We ran DFT (r2SCAN) on trigonal RbNp(PO₄)₂ (P3̄, #147) and found that its magnetisation is 0.12 T.

We ran DFT (r2SCAN) on orthorhombic CoPt₂ (Cmcm, #63) and found that its magnetisation is 0.80 T and its spin polarisation at Fermi level is -67 %.

We ran DFT (r2SCAN) on Fe3Pt2 (Fdd2) and found that its magnetisation is 1.71 T and its spin polarisation at Fermi level is -39 %.

We ran DFT (r2SCAN) on rhombohedral Mn₂ZnC (R3̄m, #166) and found that its magnetisation is 1.28 T and its spin polarisation at Fermi level is -38 %.

When Fe6GeB2 (Immm) is calculated with DFT (r2SCAN), the magnetisation is 1.78 T and the spin polarisation at Fermi level is -42 %.

When tetragonal Co₂NiZnN (P4/mmm, #123) is calculated with DFT (r2SCAN), the magnetisation is 0.69 T and the spin polarisation at Fermi level is -62 %.

We ran DFT (r2SCAN) on LaV2Si2C (P4/mmm) and found that its magnetisation is 0.21 T and its spin polarisation at Fermi level is 0.0 %.

When Ca3Co2Si4O14 (C2/c) is calculated with r²SCAN+U, the magnetisation is 0.26 T.